First-principles data

Q: What does HSE06 give for ordered W₀.₇₅Mo₀.₂₅N [Pm] (remark: doubtful: it includes the strain energy of another functional's geometry)?
A: The enthalpy of formation is 0.04 eV atom⁻¹.

Task: estimate the r²SCAN+rVV10 result for WAg₂S₄ [I4̄2m] (uniaxially strained by +3% along [100]) (remark: without LO-TO splitting).
Answer: highest phonon wavenumber at q = 0 (without LO–TO splitting) 453 1/cm

Task: estimate the r2SCAN result for ZnCdCa₂Se₄ [R3m].
Answer: mass density 3.932 g cm⁻³, mean nearest-neighbor separation 2.623 Å, length of lattice vector a 4.361 Å, cell length c 44.13 Å and mean bond length between the Ca site and its 4 nearest neighbours 2.788 Å

Task: estimate the PBEsol result for Mn₂La₂O₃Te₂ [I4/mmm] (-2.4% (100) biaxial strain).
Answer: volume 18.4 Å³ per atom

Task: estimate the PBEsol result for YInCu2O4 [P-3m1] (1 + 1 superlattice).
Answer: mass density 5.681 g cm⁻³, mean nearest-neighbor separation 1.916 Å, length of lattice vector a 3.420 Å, cell length c 11.39 Å, mean Y–neighbor distance (6 nearest neighbors) 2.242 Å and mean In–neighbor distance (6 nearest neighbors) 2.216 Å

Task: estimate the PBEsol result for AgAu [P3̄m1].
Answer: volume 16.8 Å³ per atom

Q: What does r2SCAN give for LiCu2VSe3S [Cm] (remark: doubtful)?
A: The hole effective mass (harmonic mean over directions) is 0.747 m₀.

Task: estimate the GFN1-xTB (tight binding) result for ordered Ge₀.₇Si₀.₃ [R3m].
Answer: wavenumber of the lowest-lying optical phonon at the Brillouin zone centre (negative if imaginary) 42.70 1/cm